DFT results

Crystal & Symmetry & Theory & Result \\
\hline
Th4SiPTe2 & P2/m & r²SCAN+rVV10 & mean Bader basin volume (Th) 24.8 Å³; mean Bader basin volume (Si) 29.2 Å³; mean Bader basin volume (P) 27.4 Å³; mean Bader basin volume (Te) 37.6 Å³ \\
tetragonal TiNi$_5$Zn$_2$ & I4/mmm, #139 & r2SCAN & mean Bader basin volume (Ti) 8.9 Å³; mean Bader basin volume (Ni) 12.2 Å³; mean Bader basin volume (Zn) 11.1 Å³ \\
Y7Ni2Se2 & Imm2 & r2SCAN & mean Bader basin volume (Y) 20.0 Å³; mean Bader basin volume (Ni) 33.0 Å³; mean Bader basin volume (Se) 32.2 Å³ \\
EuAsO2Cl & P21/m & r2SCAN & mean Bader basin volume (Eu) 19.2 Å³; mean Bader basin volume (As) 17.6 Å³; mean Bader basin volume (O) 14.0 Å³; mean Bader basin volume (Cl) 32.5 Å³ \\
Sr2CaRhO6 & P21/c & r2SCAN & mean Bader basin volume (Sr) 16.5 Å³; mean Bader basin volume (Ca) 10.9 Å³; mean Bader basin volume (Rh) 9.5 Å³; mean Bader basin volume (O) 13.9 Å³ \\
monoclinic Tl$_3$Sm$_2$HoTe$_6$ & C2/m, #12 & r²SCAN+rVV10 & mean Bader basin volume (Tl) 31.9 Å³; mean Bader basin volume (Sm) 20.1 Å³; mean Bader basin volume (Ho) 17.6 Å³; mean Bader basin volume (Te) 43.6 Å³ \\
monoclinic NbNiSe$_3$ & P2$_1$/m, #11 & r²SCAN+rVV10 & mean Bader basin volume (Ni) 12.9 Å³; mean Bader basin volume (Nb) 13.4 Å³; mean Bader basin volume (Se) 27.0 Å³ \\
tetragonal YIn$_2$F$_4$ & I4/mmm, #139 & r2SCAN & mean Bader basin volume (Y) 12.5 Å³; mean Bader basin volume (In) 32.0 Å³; mean Bader basin volume (F) 18.8 Å³ \\
RbReF8 & P4/nmm & r2SCAN & mean Bader basin volume (Rb) 25.3 Å³; mean Bader basin volume (Re) 7.5 Å³; mean Bader basin volume (F) 13.6 Å³ \\
tetragonal Ti$_2$CuGa$_2$ & P4/mbm, #127 & r2SCAN & mean Bader basin volume (Ti) 11.7 Å³; mean Bader basin volume (Cu) 16.7 Å³; mean Bader basin volume (Ga) 18.1 Å³ \\
rhombohedral Gd$_6$NpO$_{12}$ & R-3, #148 & r²SCAN+U & mean Bader basin volume (Gd) 14.7 Å³; mean Bader basin volume (Np) 14.3 Å³; mean Bader basin volume (O) 14.6 Å³ \\
Sr2Ni4ZnGe3 & P-4m2 & r2SCAN & mean Bader basin volume (Sr) 17.1 Å³; mean Bader basin volume (Ni) 15.8 Å³; mean Bader basin volume (Zn) 15.4 Å³; mean Bader basin volume (Ge) 19.7 Å³ \\
Ti6AlBi2 & P-62m & r2SCAN & mean Bader basin volume (Ti) 14.0 Å³; mean Bader basin volume (Al) 23.0 Å³; mean Bader basin volume (Bi) 32.8 Å³ \\
monoclinic Hf$_3$BSe$_3$ & P2$_1$/m, #11 & r2SCAN & mean Bader basin volume (Hf) 13.3 Å³; mean Bader basin volume (B) 17.5 Å³; mean Bader basin volume (Se) 27.8 Å³ \\
triclinic Ag$_2$CuPO$_4$ & P1, #1 & r2SCAN & mean Bader basin volume (Ag) 18.2 Å³; mean Bader basin volume (Cu) 11.1 Å³; mean Bader basin volume (P) 2.8 Å³; mean Bader basin volume (O) 12.9 Å³ \\
tetragonal CaAl$_{11}$ & I4$_1$/amd, #141 & r2SCAN & mean Bader basin volume (Ca) 15.1 Å³; mean Bader basin volume (Al) 18.4 Å³ \\
monoclinic BaGaH$_5$ & P2$_1$, #4 & r2SCAN & mean Bader basin volume (Ba) 27.1 Å³; mean Bader basin volume (Ga) 15.4 Å³; mean Bader basin volume (H) 11.2 Å³ \\
tetragonal MnPt$_{12}$Zn$_3$ & P4/mmm, #123 & r2SCAN & mean Bader basin volume (Mn) 9.5 Å³; mean Bader basin volume (Pt) 16.5 Å³; mean Bader basin volume (Zn) 9.7 Å³ \\
tetragonal Mg$_3$Ag$_4$Ga & I4/mmm, #139 & r2SCAN & mean Bader basin volume (Mg) 6.1 Å³; mean Bader basin volume (Ag) 26.0 Å³; mean Bader basin volume (Ga) 17.5 Å³ \\
monoclinic Hf$_2$TiNbC$_4$ & P2/m, #10 & r2SCAN & mean Bader basin volume (Hf) 10.8 Å³; mean Bader basin volume (Ti) 8.2 Å³; mean Bader basin volume (Nb) 10.8 Å³; mean Bader basin volume (C) 13.0 Å³ \\
CeRhAl4Si2 & P4/mmm & r2SCAN & mean Bader basin volume (Ce) 21.1 Å³; mean Bader basin volume (Rh) 36.5 Å³; mean Bader basin volume (Al) 8.0 Å³; mean Bader basin volume (Si) 26.5 Å³ \\
trigonal MgAg$_2$ZnAl & P3m1, #156 & r2SCAN & mean Bader basin volume (Mg) 6.4 Å³; mean Bader basin volume (Ag) 26.0 Å³; mean Bader basin volume (Zn) 17.9 Å³; mean Bader basin volume (Al) 14.7 Å³ \\
FeCo6Ge3 & P21/m & r2SCAN & mean Bader basin volume (Fe) 10.6 Å³; mean Bader basin volume (Co) 11.2 Å³; mean Bader basin volume (Ge) 13.1 Å³ \\
orthorhombic Nb$_2$Ru$_3$Ir$_3$ & Pmmm, #47 & r2SCAN & mean Bader basin volume (Nb) 11.4 Å³; mean Bader basin volume (Ru) 14.6 Å³; mean Bader basin volume (Ir) 16.9 Å³ \\